When NiCp adsorbed on Ni(111) is calculated with rev-vdW-DF2, the total net Bader charge summed over the adsorbate atoms is 0.16 e, the work function shift on adsorption at 1 adsorbate per 0.85 nm² is -0.77 eV and the highest adsorbate normal-mode frequency (harmonic approximation) is 3158 cm⁻¹.
We ran rev-vdW-DF2 on Si2H6 adsorbed on Ru(0001) precovered with 5.9 O per nm² (1.02 nm² cell) (remark: an adsorbate has partly split; it may split as it lands) and found that its total net Bader charge summed over the adsorbate atoms is 0.52 e, its ΔΦ_ads is -0.61 eV and its highest adsorbate normal-mode frequency (harmonic approximation) is 2158 cm⁻¹.
We ran r2SCAN+rVV10 on SiH2Cl2 on a suspended single layer of MoS2 (associative (non-dissociative) adsorption at 0.72 nm⁻²) and found that its q_ads (Bader, net) is 0.00 e and its vacuum-level change caused by the adsorbate is -0.11 eV.
When WF6 on clean Co(0001) (associative (non-dissociative) adsorption at 1.19 nm⁻²) is calculated with r2SCAN+rVV10 (remark: partly dissociated, with a bond stretched by over 18%), the q_ads (Bader, net) is -1.31 e, the change in work function on adsorption (ΔΦ) is 0.79 eV and the absolute Hirshfeld spin moment of the adsorbate is 0.54 μ_B.
We ran r2SCAN+rVV10 on ZrCp(NMe2)3 adsorbed on bare Cu2O(111) (associative (non-dissociative) adsorption at 0.81 nm⁻²) (remark: partly dissociated, with a bond stretched by over 18%; distant slab atoms move, so it may depend on the cell's size; the surface is metastable, as it has a lower form) and found that its q_ads (Bader, net) is 0.17 e and its vacuum-level change caused by the adsorbate is -1.28 eV.
When Si(nPr)Cl3 adsorbed on amorphous Al2O3 with 7.2 OH per nm² (associative (non-dissociative) adsorption at 0.90 nm⁻²) is calculated with r2SCAN+rVV10 (remark: one small patch, and a learned potential made the glass; the surface is metastable, as it has a lower form; at best metastable, as a reacted form is lower in r2SCAN+rVV10; a bond of the surface opens), the q_ads (Bader, net) is 0.02 e and the vacuum-level change caused by the adsorbate is 0.35 eV.
We ran r2SCAN+rVV10 on InMe3 adsorbed on fluorinated rutile TiO2(110), with 5.2 terminal F and 5.2 bridging F per nm² (associative (non-dissociative) adsorption at 0.87 nm⁻²) (remark: partly dissociated, with a bond stretched by over 18%; the gap nearly closes, so it's sensitive to the cell and method; the surface is metastable, as it has a lower form; at best metastable, as a reacted form is lower in r2SCAN+rVV10) and found that its q_ads (Bader, net) is 0.90 e, its vacuum-level change caused by the adsorbate is -1.74 eV and its absolute Hirshfeld spin moment of the adsorbate is 0.99 μ_B.
We ran r2SCAN+rVV10 on Hf(OiPr)4 adsorbed on amorphous SiO2 with 4.1 Si-CH3 per nm² (associative (non-dissociative) adsorption at 0.34 nm⁻²) (remark: one small patch, and a learned potential made the glass; at best metastable, as a reacted form is lower in r2SCAN+rVV10) and found that its q_ads (Bader, net) is 0.02 e and its vacuum-level change caused by the adsorbate is -0.01 eV.
We ran rev-vdW-DF2 on MoO2(CH3)Cl adsorbed on Mo(111) (remark: some starts fell apart, so it may be short-lived) and found that its total net Bader charge summed over the adsorbate atoms is -2.19 e, its work function shift on adsorption at 1 adsorbate per 1.2 nm² is 0.15 eV and its highest adsorbate normal-mode frequency (harmonic approximation) is 2825 cm⁻¹.
When cyclo[C(C)CCHCHCH] adsorbed on Al/Sc-terminated Al3Sc(111) is calculated with rev-vdW-DF2, the total net Bader charge summed over the adsorbate atoms is -3.07 e, the work function shift on adsorption at 1 adsorbate per 1.16 nm² is -0.10 eV and the highest adsorbate normal-mode frequency (harmonic approximation) is 3126 cm⁻¹.
When AlFI on the γ-TiAl(110) surface terminated by Al is calculated with rev-vdW-DF2, the total net Bader charge summed over the adsorbate atoms is -0.78 e, the work function shift on adsorption at 1 adsorbate per 1.37 nm² is 0.33 eV and the highest adsorbate normal-mode frequency (harmonic approximation) is 480 cm⁻¹.
When Ti(N(CH3)2)3(NH3)Cp adsorbed on N/Ti-terminated TiN(100) is calculated with rev-vdW-DF2, the total net Bader charge summed over the adsorbate atoms is -0.64 e, the work function shift on adsorption at 1 adsorbate per 1.34 nm² is 0.71 eV and the highest adsorbate normal-mode frequency (harmonic approximation) is 3392 cm⁻¹.
When AlI3 adsorbed on Al-terminated θ-CuAl2(001) precovered with 3.8 (Cp) per nm² (surface cell area 1.83 nm²) is calculated with rev-vdW-DF2 (remark: the surface itself rearranges; the search may have missed a lower arrangement of the layer), the total net Bader charge summed over the adsorbate atoms is -0.02 e, the ΔΦ_ads is 0.86 eV and the highest adsorbate normal-mode frequency (harmonic approximation) is 362 cm⁻¹.
When trisilylamine adsorbed on bare W(110) (coverage 0.88 per nm², intact) is calculated with r2SCAN+rVV10 (remark: partly dissociated, with a bond stretched by over 18%; at best metastable, as a reacted form is lower in r2SCAN+rVV10), the q_ads (Bader, net) is -1.58 e and the change in work function on adsorption (ΔΦ) is -0.36 eV.
When O* on clean RuAl(110) (areal density of adsorbates: 1.00 nm⁻²) is calculated with r2SCAN+rVV10, the q_ads (Bader, net) is -1.22 e, the change in work function on adsorption (ΔΦ) is 0.13 eV and the absolute Hirshfeld spin moment of the adsorbate is 0.00 μ_B.
We ran rev-vdW-DF2 on CoH(PF3)* on Al/Co-terminated CoAl(110) (remark: a ligand is bound by another atom than usual; the program warned about an electronic state; some starts fell apart, so it may be short-lived) and found that its total net Bader charge summed over the adsorbate atoms is -0.84 e, its work function shift on adsorption at 1 adsorbate per 0.91 nm² is -0.11 eV and its highest adsorbate normal-mode frequency (harmonic approximation) is 1480 cm⁻¹.
We ran r2SCAN+rVV10 on BuOH adsorbed on hydroxylated monoclinic HfO2(-111), with 2.3 terminal OH and 2.3 bridging OH per nm² (associative (non-dissociative) adsorption at 0.76 nm⁻²) and found that its q_ads (Bader, net) is 0.02 e and its vacuum-level change caused by the adsorbate is -0.60 eV.
When adsorbed CH3N(CH2)CCHN(CH2)CH2 on the Ni-terminated (100) surface of δ-Ni2Si (axis convention b < a < c) is calculated with rev-vdW-DF2, the total net Bader charge summed over the adsorbate atoms is -0.45 e, the work function shift on adsorption at 1 adsorbate per 1.05 nm² is -1.03 eV and the highest adsorbate normal-mode frequency (harmonic approximation) is 3081 cm⁻¹.
We ran rev-vdW-DF2 on IrCl(CO)* on CO-precovered Ir(111), 3.9 CO nm⁻² (surface cell area 1.03 nm²) and found that its total net Bader charge summed over the adsorbate atoms is -0.25 e, its ΔΦ_ads is 0.19 eV and its highest adsorbate normal-mode frequency (harmonic approximation) is 1779 cm⁻¹.
When TaNBr2 adsorbed on N-terminated ε-TaN(10-11) is calculated with rev-vdW-DF2, the total net Bader charge summed over the adsorbate atoms is -0.96 e, the work function shift on adsorption at 1 adsorbate per 1.12 nm² is 0.32 eV and the highest adsorbate normal-mode frequency (harmonic approximation) is 723 cm⁻¹.
We ran r2SCAN+rVV10 on Al(NMe2)3 adsorbed on Si(100)-(2×1), with one OH and one H on each dimer, and every OH on the same side of the row (coverage 0.85 per nm², intact) (remark: at best metastable, as a reacted form is lower in r2SCAN+rVV10) and found that its q_ads (Bader, net) is 0.13 e and its vacuum-level change caused by the adsorbate is 0.29 eV.
We ran rev-vdW-DF2 on Ni(CH2CHCH2)Cp adsorbed on Al/Ni-terminated NiAl(110) precovered with 2.1 CH2CHCH2 per nm² (surface cell area 0.94 nm²) and found that its total net Bader charge summed over the adsorbate atoms is -0.05 e, its ΔΦ_ads is -0.14 eV and its highest adsorbate normal-mode frequency (harmonic approximation) is 3154 cm⁻¹.
We ran rev-vdW-DF2 on Ti(CH3C(CH3)O)(ads) on Al3Ti(110) with outermost Al layer and found that its total net Bader charge summed over the adsorbate atoms is -0.57 e, its work function shift on adsorption at 1 adsorbate per 1.4 nm² is -0.43 eV and its highest adsorbate normal-mode frequency (harmonic approximation) is 3015 cm⁻¹.
We ran rev-vdW-DF2 on NO on CoSi2(111) with Si termination and an O precoverage of 2.7 per nm² (surface cell area 1.12 nm²) (remark: the surface itself rearranges) and found that its total net Bader charge summed over the adsorbate atoms is -2.06 e, its ΔΦ_ads is 0.12 eV and its highest adsorbate normal-mode frequency (harmonic approximation) is 797 cm⁻¹.